{"formula": "antipolar o-HfO2 (210) film (Pbca, freestanding, 3 cation layers thick)", "case": "10.0 x 5.2 x 5.0 Å reference cell for hkl, uncovered surfaces", "xc": "r2SCAN+rVV10", "remark": "this method missed its lab check; it may have no barrier to the lower form; only metastable", "relative change in interlayer spacing from the bulk value for cation layers 1 and 2 (layer 1 at the face with the higher vacuum level) [%]": 6.1, "relative change in interlayer spacing from the bulk value for cation layers 2 and 3 (layer 1 at the face with the higher vacuum level) [%]": -16.6}
{"formula": "freestanding (110)-oriented rutile TiO2 (P42/mnm) film 6 cation layers thick", "case": "2×1 cell, bare, 2 Nd and 1 V_O per 38 Å² cell with Nd substituted for Ti, dopants in the outermost cation layer", "xc": "LDA on r2SCAN+rVV10 geometries", "remark": "the same calculation in r2SCAN+rVV10 missed its lab check", "segregation energy from the film center, negative if favorable [eV per Nd]": -0.394}
{"formula": "C on O's site in a stack of monoclinic HfO2(010) between TiN(001) electrodes with 3.7 more O per nm²", "case": "9.9 Å from the electrode's outer plane at interface 1, in the monoclinic HfO2, at a site bonded to 3 Hf, 9.4×10¹³ per cm²", "xc": "DFT (r2SCAN)", "remark": "one site in one model", "defect charge state q at the Fermi level of the electrode [e]": -1, "ΔN_Bader of the electrode due to the defect (positive for electrons gained)": -0.42, "Bader partial charge of C [e]": -1.48, "C–Hf bond length, the shortest bond of the C atom [angstrom]": 2.060}
{"formula": "beta-Si3N4", "sg": "P63/m", "case": "Si–Ti defect pair (Si_N–Ti_Si), charge +3, spin 1, on the N site with 3 Si at a mean 1.74 Å, about Cs symmetry, nucleus: Si with 3 N at 1.70 to 1.75 Å, 2.71 Å from the atom with the most spin, mean of 2 alike", "xc": "r2SCAN on HSE06 geometries", "remark": "the isotropic part lacks core polarization", "isotropic HFCC of ²⁹Si [MHz]": -18.7, "axial component b of the ²⁹Si hyperfine tensor (A∥ = a + 2b) [MHz]": -3.14}
{"formula": "otherwise H-passivated Si(111) surface", "case": "reaction F* + H* → HF(g) (recombinative desorption) at two neighbouring top atoms (Si-F and Si-H), A = 1.15 nm² per surface cell", "xc": "HSE06-D3(BJ)//r2SCAN+rVV10", "remark": "not checked against measurements", "overall reaction energy, products separated [eV]": 3.17}
{"formula": "reaction Rh(acac)(cod)* → Rh(cyclo[CH2CH2CHCHCH2CHCHCH])(acac)* + H* on Rh(211) precovered with 1.1 acac per nm²", "case": "1.78 nm² cell, acac: acetylacetonate, cod: 1,5-cyclooctadiene", "xc": "optB88-vdW//rev-vdW-DF2", "remark": "the same calculation in rev-vdW-DF2 missed its lab check on clean surfaces' barriers", "intrinsic activation energy of the surface step, from the adsorbed reactant [eV]": 0.60, "transition-state level on the energy profile, with the gas-phase reactant as zero [eV]": -2.97}
{"formula": "InGaZnO4 (amorphous, 6.9 surface OH per nm²)", "case": "surface Ga atom (bonded to 4 O, and to N of the adsorbate; 1.0 Å below the adsorbate-free surface's top heavy atom; one of 2 alike) beside intact adsorbed In(NMe2)3, coverage = 0.86/nm2", "xc": "PBEsol ΔSCF on r2SCAN+rVV10 geometries", "remark": "its lab check passed, but had no case like this; one small patch, and a learned potential made the glass; the surface is metastable, as it has a lower form", "Ga 2p3/2 binding energy shift relative to the substrate peak [eV]": 0.26}
{"formula": "gaseous Fe(C6H6)", "case": "name: (benzene)iron", "xc": "G0W0@ωB97X-D3(BJ)//ωB97X-D3(BJ)", "remark": "not checked against measurements; spin-contaminated", "IE of occupied level 7, numbered from the top with degenerate levels merged [eV]": 10.0, "IE of occupied level 8, numbered from the top with degenerate levels merged [eV]": 12.2, "IE of occupied level 9, numbered from the top with degenerate levels merged [eV]": 12.8, "IE of occupied level 10, numbered from the top with degenerate levels merged [eV]": 14.6, "IE of occupied level 11, numbered from the top with degenerate levels merged [eV]": 14.6, "IE of occupied level 12, numbered from the top with degenerate levels merged [eV]": 15.7}